Crystal, Space group, System, Method, Remark, Result
CaO₆Sc₂Ti, "R3, rhombohedral", La dopant on a Ca site (La_Ca), r²SCAN with HSE06 band edges, further charges may be stable, (+/0) donor level above the valence band 4.18 eV; (+/0) donor level below the conduction band 1.02 eV
monoclinic O₂Zr, "P2₁/c, monoclinic", Ca-Ti pair (Ca_Zr–Ti_Zr), PBE0, -, (2-/3-) triple acceptor level above the valence band 4.69 eV